Computed values

When GaCu₂Ca₂ (Immm, #71) is calculated with r2SCAN, the enthalpy of formation is -0.30 eV per atom.
When Ba9La2S12 (C2/m) is calculated with r²SCAN+rVV10, the enthalpy of formation is -2.42 eV per atom.
When FeSn4 (I4/mmm) is calculated with r2SCAN, the enthalpy of formation is 0.15 eV per atom.
We ran r2SCAN on MoHf₂B₂ (Immm, #71) and found that its enthalpy of formation is -0.62 eV per atom.
We ran r2SCAN on AuTi₅ (Cmmm, #65) and found that its enthalpy of formation is -0.19 eV per atom.
When Bi₂Sr₆AsN (P2₁/c, #14) is calculated with r²SCAN+rVV10, the enthalpy of formation is -1.12 eV per atom.
When NpTeCl₉ (P1̄, #2) is calculated with r²SCAN+rVV10, the enthalpy of formation is -1.28 eV per atom.
We ran r2SCAN on Ga₅CuPd (C2/c, #15) and found that its enthalpy of formation is -0.12 eV per atom.
When LaSnBr5 (P21/m) is calculated with r²SCAN+rVV10, the enthalpy of formation is -1.60 eV per atom.
We ran r²SCAN+rVV10 on hexagonal BaZrSe3 (P63/mmc) and found that its enthalpy of formation is -1.89 eV per atom.
When In2ClF (P21/m) is calculated with r²SCAN+rVV10, the enthalpy of formation is -1.41 eV per atom.
When LaSrRbBr₆ (P3̄1c, #163) is calculated with r²SCAN+rVV10, the enthalpy of formation is -2.22 eV per atom.